Computed values

one Ar atom on free-standing graphene with a six-atom hole (one ring), in its physisorption well | r2SCAN+rVV10 | size of the largest atomic moment that opposes the main one (in its PAW sphere) 0.58 μB | size of the largest atomic moment (in its PAW sphere) 0.58 μB
additional Sb atom in organosilicate glass (SiCOH) with a 25% fraction of CH2 bridging groups, charge +1, Fermi level at mid-gap, mean over cells' lowest sites | r²SCAN (remark: not checked against measurements; the glass is a bond-switching model) | solution energy referenced to bulk Sb 3.02 eV | solution energy relative to an isolated Sb atom 0.48 eV
CCHCHCCCO(ads) → CCHCHCC(ads) + CO(ads) on Mo(111) | harmonic transition-state theory on optB88-vdW//rev-vdW-DF2 (remark: the same calculation in rev-vdW-DF2 missed its lab check on barriers; the barrier may be too low, as DFT didn't follow the whole path) | log10 of the forward rate constant in s⁻¹ at 200 °C 6.7 | log10 of the forward rate constant in s⁻¹ at 300 °C 7.9 | log10 of the forward rate constant in s⁻¹ at 400 °C 8.7 | log10(k_rev/s⁻¹) at 300 °C, per site at unit coverages 4.8
In-Ga-Zn oxide (amorphous, 4:2:3 metal atomic ratio), In atom (with a share of the trapped electrons; neighbours O at 2.05, 2.16, 2.20, 2.31 and 2.42 Å; nearest metal Zn at 2.98 Å; 2.14 Å from the defect) at an O vacancy holding one H (charge -1; as H on metal; the missing O was bonded to 1 In, 1 Ga and 2 Zn; nearest metals In at 1.4 Å, In at 2.1 Å, In at 2.1 Å, Zn at 3.0 Å and Ga at 3.4 Å) | r²SCAN (remark: a learned potential made the glass; metals trap two of the electrons, and in HSE06 such forms are almost never as stable as charge +1) | change in atomic-sphere s occupancy Δns (same atom, with the defect minus without) 0.06
gas-phase reaction Pt(EtCp)Me3 → PtMe3 + EtCp | a collision-limit estimate on CCSD(T)//PBE0-D3(BJ) (remark: not checked against measurements) | common logarithm of an upper bound on the high-pressure-limit rate constant in s⁻¹ at 200 °C -14.3 | common logarithm of an upper bound on the high-pressure-limit rate constant in s⁻¹ at 300 °C -8.1 | common logarithm of an upper bound on the high-pressure-limit rate constant in s⁻¹ at 400 °C -3.7
gaseous methoxytrimethylsilane (SiMe3(OMe)), O atom (bonded to C and Si), isolated molecule | PBEsol ΔSCF on r2SCAN+rVV10 geometries | EB(O 1s) (E_vac = 0, calibrated to one experimental line) 537.68 eV | shift in O 1s core ionisation energy relative to oxygen attached to 2 H in H2O gas -2.22 eV
the reaction Si(CH3)(OH)* → CH3* + SiOH* on W(110) | harmonic transition-state theory on optB88-vdW//rev-vdW-DF2 (remark: the same calculation in rev-vdW-DF2 missed its lab check on barriers) | log10 of the forward rate constant in s⁻¹ at 200 °C 6.5 | log10 of the forward rate constant in s⁻¹ at 300 °C 7.6 | log10 of the forward rate constant in s⁻¹ at 400 °C 8.4 | log10(k_rev/s⁻¹) at 300 °C, per site at unit coverages 3.1
reaction chain-C6* → CCCC* + C2* on Al-terminated θ-CuAl2(001), chain-C6: a chain of bare carbon atoms | harmonic transition-state theory on optB88-vdW//rev-vdW-DF2 (remark: the same calculation in rev-vdW-DF2 missed its lab check on barriers; the surface itself rearranges) | log10 of the forward rate constant in s⁻¹ at 200 °C -2.1 | log10 of the forward rate constant in s⁻¹ at 300 °C 0.5 | log10 of the forward rate constant in s⁻¹ at 400 °C 2.3 | log10(k_rev/s⁻¹) at 300 °C, per site at unit coverages 2.7
P substituting for Al at the coincidence interface of Al-terminated θ-CuAl2(001) with TiN(001), one solute atom per 0.72 nm², matched at 1:4 surface cells, rotated by 0°, TiN strained by 0.3% and 0.3% | r²SCAN (remark: not checked against measurements; an idealized interface, with no sites tried inside the TiN) | energy of segregation to the TiN free surface created by fracture, from a substitutional site in bulk CuAl2 (negative if exothermic) 0.18 eV
one Zn atom on free-standing monolayer 1T-PtSe2 with two Se vacancies, one in each face and as close as they can be, at the transition state for passing through | r2SCAN+rVV10 | distance from the sheet's mid-plane 0.00 Å | net Bader charge of Zn 0.65 e | Hirshfeld moment on Zn 0.00 μB | total magnetisation 0 μB | distance of closest approach between Zn and Pt atoms 2.33 Å | structural deformation energy of the sheet 1.50 eV
amorphous InGaZnO4 surface at a coverage of 6.9 OH per nm², surface Ga atom (bonded to 5 O; 4.3 Å below the adsorbate-free surface's top heavy atom) beside intact adsorbed SiF4, coverage 0.86 per nm² | PBEsol ΔSCF on r2SCAN+rVV10 geometries (remark: its lab check passed, but had no case like this; one small patch, and a learned potential made the glass; the surface is metastable, as it has a lower form; a bond of the surface opens) | Ga 2p3/2 CLS relative to the substrate component 0.23 eV
formation of Al(N(CH3)2)* and H* from AlH(N(CH3)2)* on the CoAl(110) surface terminated by Al and Co atoms | r2SCAN+rVV10//rev-vdW-DF2 (remark: this method puts whole depositions too far uphill; the slab's lower magnetic state isn't used) | ΔrE for separately adsorbed species -0.10 eV
gas-phase H atom loss from OH⁺ to form O⁺ | ωB97M-V//ωB97X-D3(BJ) (remark: not checked against measurements) | dissociation energy (T = 0 K) 5.20 eV
BN(C(CH3)(NCH3))(CH3)* → Me-amd* + B* on Ru(0001), Me-amd: N,N'-dimethylacetamidinate | rev-vdW-DF2 | stretched B-N bond length in the TS geometry (bond breaking) 2.37 Å | ν‡ (magnitude of the imaginary frequency, fixed slab) 89 cm⁻¹ | Q_ads^TS (Bader, net) -0.25 e | zero-point vibrational energy correction to the forward reaction barrier -0.05 eV
substitutional Zn on Ru sites at the Σ3 (112)[1-10] STGB in CsCl-structured RuAl, 2.29 solute atoms per nm² | r²SCAN | shortest zinc-ruthenium distance 2.57 Å | shortest zinc-aluminum distance 2.62 Å | Q_Bader of solute Zn -0.20 e | solute-induced expansion normal to the boundary (relative to the clean boundary) 0.00 Å
hydroxylated monoclinic HfO2(-111), with 2.3 terminal OH and 2.3 bridging OH per nm², N atom (bonded to 2 H and C, and to Hf of the surface; donating an H bond to O) of intact adsorbed aniline, coverage 0.76 per nm² | PBEsol ΔSCF on r2SCAN+rVV10 geometries (remark: not checked against measurements) | N 1s XPS chemical shift vs. N bonded to 2 H and C in gas-phase aniline (C6H5NH2) -0.52 eV
monolayer H-terminated Si(111) (one H per top Si atom) after adsorbing 3.5 HCl molecules per nm², removal of one surface atom as SiCl2(g), 1.15 nm² cell | HSE06//r2SCAN+rVV10 (remark: not checked against measurements; a rebuilt layer, which a real surface needn't reach; an upper bound) | lowest removal energy found among the sites, with any ligands supplied by the surface 1.53 eV
amorphous Si3N4 with 4.3 NH2 and 4.3 NH per nm², reaction [C5HF6O2]* + MoO2Cl2 → Cl* + [C5HF6O2]MoO2Cl at a full inhibitor layer of hexafluoroacetylacetone (enol) (bound by Hhfac + NH2* → C5HO2F6* + NH3; 1.7 per nm²), 1.16 nm² cell, gas at 10 Pa | transition-state theory on r2SCAN+rVV10 (remark: not checked against measurements; its edge-sharing tetrahedra may be unusually reactive; one patch of a glass that a learned potential made; the slab has a lower form; with estimated vibrations) | log10 of the first-order pre-exponential factor for reaction of the adsorbed species in s⁻¹ at 400 °C 11.4 | log10 k_fwd (k_fwd in s⁻¹, adsorbed reactant) at 400 °C -1.6
ZrN [Fm-3m], free-standing 0.92 nm thick (100) film, 4 atomic layers | PBEsol on rescaled r2SCAN geometries (remark: this method missed its lab check on elements' work functions) | Φ 2.19 eV
trivalent silicon defect bonded to three Si atoms near the interface of HfO2/SiO2 on Si(001), 0.4 Å into the Si from interface 1, the upper (001) face of Si against SiO2, total charge +1, reaction: Si-H → bare Si + H in a nearby bond | HSE06 (remark: one path at one site in one model; the products have a lower arrangement; this method missed its lab check) | energy of the final state relative to the neutral passivated site alone and a hole at the valence edge of Si 1.68 eV
surface reaction CH3CHCH2* → CH2CHCH2* + H* on the Si-terminated IrSi(011) surface (axes b < a < c) | rev-vdW-DF2 | stretched C-H bond length in the TS geometry (bond breaking) 1.31 Å | ν‡ (magnitude of the imaginary frequency, fixed slab) 332 cm⁻¹ | Q_ads^TS (Bader, net) -0.24 e | zero-point vibrational energy correction to the forward reaction barrier -0.14 eV
gas-phase dissociative electron attachment e⁻ + MoCl4(OMe) → MoCl4⁻ + OCH3 | r2SCAN-D4//ωB97X-D3(BJ) (remark: not checked against measurements) | minimum energy thermochemically required for the reaction at 0 K -0.23 eV
a-Al2O3 with a surface OH coverage of 7.2 per nm², butylsilane adsorbed, 1.11 nm² cell | transition-state theory on HSE06-D3(BJ)//r2SCAN+rVV10 (remark: not checked against measurements; includes a surface proton's move; one patch of a glass that a learned potential made; the slab has a lower form) | Ea(molecular desorption, 250 °C) in the Arrhenius rate law 0.79 eV | lg(k_des/s⁻¹), molecular desorption, T = 150 °C 8.2 | lg(k_des/s⁻¹), molecular desorption, T = 250 °C 10.0 | lg(k_des/s⁻¹), molecular desorption, T = 350 °C 11.2 | lg(k_des/s⁻¹), molecular desorption, T = 450 °C 12.1
periclase (MgO), Mg vacancy defect (Vac_Mg), charge +1, spin 3/2, about C2v symmetry, nucleus: Mg with 6 O at 2.06 to 2.13 Å, 2.12 Å from the atom with the most spin, mean of 2 alike | HSE06 (remark: HSE06, which gave the structure, may spread the hole too far; the isotropic part lacks core polarization) | ²⁵Mg Fermi contact term a_iso 1.26 MHz | magnesium-25 anisotropic HFCC b defined by A∥ = a_iso + 2b 0.07 MHz